First-principles data

a-In-Zn-O (cation ratio In:Zn = 1:5), O atom (bonded to 1 In and 3 Zn; 3.86 Å from the defect) at interstitial H (charge -1; as H on metal; nearest metals Zn at 1.7 Å, Zn at 1.9 Å, Zn at 2.3 Å, Zn at 2.6 Å and Zn at 3.1 Å) by r2SCAN (remark: not checked against measurements; a learned potential made the glass; usually not the lowest form at this charge; without the cell's charged background, about 0.2 eV higher per unit of positive charge; with the core hole its sign may differ) -> initial-state O 1s core-level binding energy shift relative to the O average in the defect-free film 0.16 eV, O 1s binding energy shift without final-state effects, relative to the same atom in the absence of the defect 0.01 eV
a-In-Zn-O (cation ratio In:Zn = 5:1), O atom (bonded to 4 In; 3.40 Å from the defect) at an O vacancy holding one H (charge +1; as H on metal; the missing O was bonded to 4 In; nearest metals In at 2.2 Å, In at 2.3 Å, In at 2.5 Å, In at 2.7 Å and Zn at 2.9 Å) by r2SCAN (remark: not checked against measurements; a learned potential made the glass; without the cell's charged background, about 0.2 eV higher per unit of positive charge; with the core hole its sign may differ) -> initial-state O 1s core-level binding energy shift relative to the O average in the defect-free film -0.01 eV, O 1s binding energy shift without final-state effects, relative to the same atom in the absence of the defect -0.07 eV
amorphous form of InGaZnO4, O atom (bonded to 2 In and 1 Ga; to 2 In, 1 Ga and 1 Zn without the defect; 1.95 Å from the defect) at an O vacancy (charge +2; the missing O was bonded to 1 In, 1 Ga and 1 Zn; nearest metals In at 2.1 Å, Zn at 2.2 Å, Ga at 2.4 Å, Zn at 2.9 Å and Zn at 3.0 Å) by r2SCAN (remark: not checked against measurements; a learned potential made the glass; without the cell's charged background, about 0.2 eV higher per unit of positive charge; with the core hole its sign may differ) -> initial-state O 1s core-level binding energy shift relative to the O average in the defect-free film 0.12 eV, O 1s binding energy shift without final-state effects, relative to the same atom in the absence of the defect -0.13 eV
a-In-Ga-O (cation ratio In:Ga = 1:1), O atom (bonded to 2 In and 1 Ga; 2.52 Å from the defect) at interstitial H (charge -1; as a hydroxyl; nearest metals Ga at 2.4 Å, Ga at 2.5 Å, Ga at 2.5 Å, Ga at 2.8 Å and In at 2.9 Å) by r2SCAN (remark: not checked against measurements; a learned potential made the glass; it may ionize in a larger cell; metals trap two of the electrons, and in HSE06 such forms are almost never as stable as charge +1; includes a lasting rearrangement of the glass; without the cell's charged background, about 0.2 eV higher per unit of positive charge; with the core hole its sign may differ) -> initial-state O 1s core-level binding energy shift relative to the O average in the defect-free film -0.39 eV, O 1s binding energy shift without final-state effects, relative to the same atom in the absence of the defect -0.40 eV
a-InGaZnO (In:Ga:Zn = 2:1:2), O atom (bonded to 1 In and 2 Zn; 3.94 Å from the defect) at an O vacancy (charge 0; the missing O was bonded to 1 In, 1 Ga and 1 Zn; nearest metals Ga at 1.5 Å, Zn at 1.6 Å, In at 2.2 Å, Zn at 3.3 Å and Zn at 3.4 Å) by r2SCAN (remark: not checked against measurements; a learned potential made the glass; with the core hole its sign may differ) -> initial-state O 1s core-level binding energy shift relative to the O average in the defect-free film -0.40 eV, O 1s binding energy shift without final-state effects, relative to the same atom in the absence of the defect 0.00 eV
a-InGaZnO (In:Ga:Zn = 3:1:2), O atom (bonded to 2 In, 1 Ga and 1 Zn; 2.27 Å from the defect) at interstitial H (charge +1; as a hydroxyl; nearest metals Zn at 2.5 Å, Ga at 2.5 Å, In at 2.6 Å, In at 2.8 Å and In at 2.9 Å) by r2SCAN (remark: not checked against measurements; a learned potential made the glass; without the cell's charged background, about 0.2 eV higher per unit of positive charge; with the core hole its sign may differ) -> initial-state O 1s core-level binding energy shift relative to the O average in the defect-free film 0.50 eV, O 1s binding energy shift without final-state effects, relative to the same atom in the absence of the defect 0.37 eV
a-InGaZnO (In:Ga:Zn = 1:3:6), O atom (bonded to 3 Ga; 2.87 Å from the defect) at an O vacancy holding two H (charge 0; as two H on metals; the missing O was bonded to 1 Ga and 3 Zn; nearest metals Ga at 1.9 Å, Zn at 2.0 Å, Zn at 2.0 Å, Zn at 2.3 Å and Ga at 3.4 Å) by r2SCAN (remark: not checked against measurements; a learned potential made the glass; with the core hole its sign may differ) -> initial-state O 1s core-level binding energy shift relative to the O average in the defect-free film 0.59 eV, O 1s binding energy shift without final-state effects, relative to the same atom in the absence of the defect -0.03 eV
a-InGaZnO (In:Ga:Zn = 1:1:2), O atom (bonded to 2 In and 1 Zn; 3.21 Å from the defect) at an O vacancy holding one H (charge -1; as H on metal; the missing O was bonded to 1 In, 1 Ga and 2 Zn; nearest metals In at 1.7 Å, In at 2.1 Å, Zn at 2.2 Å, Ga at 2.7 Å and Zn at 3.2 Å) by r2SCAN (remark: not checked against measurements; a learned potential made the glass; metals trap two of the electrons, and in HSE06 such forms are almost never as stable as charge +1; includes a lasting rearrangement of the glass; without the cell's charged background, about 0.2 eV higher per unit of positive charge; with the core hole its sign may differ) -> initial-state O 1s core-level binding energy shift relative to the O average in the defect-free film -0.18 eV, O 1s binding energy shift without final-state effects, relative to the same atom in the absence of the defect -0.17 eV
a-InGaZnO (In:Ga:Zn = 3:2:1), O atom (bonded to 2 In, 1 Ga and 1 Zn; 3.85 Å from the defect) at interstitial H (charge -1; as a hydroxyl; nearest metals Zn at 2.6 Å, Ga at 2.6 Å, In at 2.8 Å, Ga at 2.9 Å and Zn at 3.3 Å) by r2SCAN (remark: not checked against measurements; a learned potential made the glass; metals trap two of the electrons, and in HSE06 such forms are almost never as stable as charge +1; includes a lasting rearrangement of the glass; without the cell's charged background, about 0.2 eV higher per unit of positive charge; with the core hole its sign may differ) -> initial-state O 1s core-level binding energy shift relative to the O average in the defect-free film -0.13 eV, O 1s binding energy shift without final-state effects, relative to the same atom in the absence of the defect 0.15 eV
amorphous In-Zn oxide (In:Zn = 1:1), O atom (bonded to 2 In and 2 Zn; 2.79 Å from the defect) at interstitial H (charge +1; as a hydroxyl; nearest metals Zn at 2.3 Å, Zn at 2.5 Å, In at 2.7 Å, Zn at 2.7 Å and In at 2.9 Å) by r2SCAN (remark: not checked against measurements; a learned potential made the glass; includes a lasting rearrangement of the glass; without the cell's charged background, about 0.2 eV higher per unit of positive charge; with the core hole its sign may differ) -> initial-state O 1s core-level binding energy shift relative to the O average in the defect-free film -0.11 eV, O 1s binding energy shift without final-state effects, relative to the same atom in the absence of the defect 0.03 eV
amorphous Ga-Zn oxide (Ga:Zn = 1:5), interstitial H (charge +1) by r2SCAN (remark: not checked against measurements; a learned potential made the glass; without the cell's charged background, about 0.2 eV higher per unit of positive charge; with the core hole its sign may differ; some sites include a lasting rearrangement of the glass) -> initial-state O 1s ⟨EB(with defect) − EB(without defect)⟩ over the same non-OH O atoms within 4 Å of the defect (average of 8 sites) 0.07 eV, initial-state O 1s BE shift (avg. over non-OH O within 4 Å of the defect vs. same atoms without it, min. of 8 sites) -0.10 eV, O 1s core-level shift ΔEB in the initial-state approximation, averaged over O within 4 Å of the defect excluding hydroxyl groups and referenced to those atoms without the defect (highest value among 8 sites) 0.17 eV
a-In-Ga-O (cation ratio In:Ga = 1:5), O atom (bonded to 2 In and 2 Ga; 2.66 Å from the defect) at interstitial H (charge -1; as H on metal; nearest metals Ga at 1.7 Å, In at 2.3 Å, Ga at 2.5 Å, In at 2.8 Å and In at 3.1 Å) by r2SCAN (remark: not checked against measurements; a learned potential made the glass; usually not the lowest form at this charge; without the cell's charged background, about 0.2 eV higher per unit of positive charge; with the core hole its sign may differ) -> initial-state O 1s core-level binding energy shift relative to the O average in the defect-free film 0.01 eV, O 1s binding energy shift without final-state effects, relative to the same atom in the absence of the defect -0.40 eV
a-In-Ga-O (cation ratio In:Ga = 3:1), O atom (bonded to 4 In; 3.93 Å from the defect) at interstitial H (charge -1; as a hydroxyl; nearest metals In at 2.6 Å, In at 2.7 Å, In at 2.8 Å, In at 2.9 Å and In at 3.1 Å) by r2SCAN (remark: not checked against measurements; a learned potential made the glass; it may ionize in a larger cell; metals trap two of the electrons, and in HSE06 such forms are almost never as stable as charge +1; without the cell's charged background, about 0.2 eV higher per unit of positive charge; with the core hole its sign may differ) -> initial-state O 1s core-level binding energy shift relative to the O average in the defect-free film 0.01 eV, O 1s binding energy shift without final-state effects, relative to the same atom in the absence of the defect 0.02 eV
a-In-Ga-O (cation ratio In:Ga = 1:2), O atom (bonded to 1 In and 2 Ga; to 3 Ga without the defect; 3.78 Å from the defect) at an O vacancy (charge 0; the missing O was bonded to 4 Ga; nearest metals Ga at 1.8 Å, Ga at 2.1 Å, Ga at 2.3 Å, Ga at 2.3 Å and Ga at 3.2 Å) by r2SCAN (remark: not checked against measurements; a learned potential made the glass; with the core hole its sign may differ) -> initial-state O 1s core-level binding energy shift relative to the O average in the defect-free film -0.12 eV, O 1s binding energy shift without final-state effects, relative to the same atom in the absence of the defect -0.21 eV
a-InGaZnO (In:Ga:Zn = 1:1:4), O atom (bonded to 2 In and 2 Zn; to 3 In and 1 Zn without the defect; 2.99 Å from the defect) at an O vacancy holding one H (charge +1; as H on metal; the missing O was bonded to 4 Zn; nearest metals Zn at 2.1 Å, Zn at 2.3 Å, Zn at 2.4 Å, Zn at 2.6 Å and Zn at 3.3 Å) by r2SCAN (remark: not checked against measurements; a learned potential made the glass; includes a lasting rearrangement of the glass; without the cell's charged background, about 0.2 eV higher per unit of positive charge; with the core hole its sign may differ) -> initial-state O 1s core-level binding energy shift relative to the O average in the defect-free film -0.08 eV, O 1s binding energy shift without final-state effects, relative to the same atom in the absence of the defect 0.23 eV
a-InGaZnO (In:Ga:Zn = 1:2:1), O atom (bonded to 1 In, 1 Ga and 1 Zn; 3.47 Å from the defect) at an O vacancy holding one H (charge +1; as H on metal; the missing O was bonded to 2 In and 1 Ga; nearest metals In at 2.0 Å, In at 2.1 Å, Ga at 3.0 Å, In at 3.3 Å and Zn at 3.3 Å) by r2SCAN (remark: not checked against measurements; a learned potential made the glass; without the cell's charged background, about 0.2 eV higher per unit of positive charge; with the core hole its sign may differ) -> initial-state O 1s core-level binding energy shift relative to the O average in the defect-free film -0.25 eV, O 1s binding energy shift without final-state effects, relative to the same atom in the absence of the defect 0.13 eV